Formula & Space group & Functional & Remark & Enthalpy of formation [eV per atom] \\
\hline
PtAuPdCu$_3$ & I4/mmm & r2SCAN & - & -0.13 \\
Pb$_2$Sn$_2$SeTe$_3$ & C2/m & r²SCAN+rVV10 & doubtful: it includes the strain energy of another functional's geometry & -0.42 \\